At the r2SCAN+rVV10 level, C10H4N4S4 [#14] shows a nearest neighbours (C–H) of 1.08 Å, a nearest neighbours (C–N) of 1.32 Å and a nearest neighbours (C–S) of 1.71 Å.
At the r2SCAN+rVV10 level, francium zinc americium selenide (FrZnAmSe3) [#63] shows a nearest neighbours (Zn–Se) of 2.43 Å, a nearest neighbours (Am–Se) of 2.91 Å and a nearest neighbours (Fr–Se) of 3.66 Å.
According to DFT (r2SCAN), yttrium zinc sulfide (Y6ZnS5) [#12] has a nearest neighbours (Y–Zn) of 2.78 Å and a nearest neighbours (Y–S) of 2.79 Å.
According to r2SCAN+U, calcium zinc vanadium oxide (CaZn3V4O12) [#2] has a nearest neighbours (V–O) of 1.86 Å, a nearest neighbours (Zn–O) of 1.96 Å and a nearest neighbours (Ca–O) of 2.58 Å.
According to DFT (r2SCAN), MgNb2Pt9 [P4/mmm] has a nearest neighbours (Nb–Pt) of 2.71 Å, a nearest neighbours (Pt–Pt) of 2.78 Å and a nearest neighbours (Mg–Pt) of 2.80 Å.
At the DFT (r2SCAN) level, intermetallic Nb4Ru4Ir [#139] shows a nearest neighbours (Nb–Ir) of 2.63 Å and a nearest neighbours (Nb–Ru) of 2.71 Å.
At the r2SCAN+U level, copper zinc chromium oxide (Cu3ZnCr4O12) [#204] shows a nearest neighbours (Cu–O) of 1.86 Å, a nearest neighbours (Cr–O) of 1.93 Å and a nearest neighbours (Zn–O) of 2.54 Å.
According to DFT (r2SCAN), intermetallic NbNi4Ga [#12] has a nearest neighbours (Ni–Ga) of 2.52 Å, a nearest neighbours (Ni–Ni) of 2.53 Å and a nearest neighbours (Nb–Ni) of 2.56 Å.